WO3 (amorphous), reaction W-O + H2O → W-OH + H-O of one molecule with one W-O bond, single representative site in the absence of the molecule, bond length 1.83 Å, bond angle 112° at O, nearest neighbors 6 O for the attacked W and 2 W for the leaving O by r²SCAN+rVV10 (remark: a learned potential made the glass; its cells are open ones, with large voids) -> atoms-in-molecules (AIM) charge on the W undergoing attack 2.98 e, net Bader charge on the departing O -1.06 e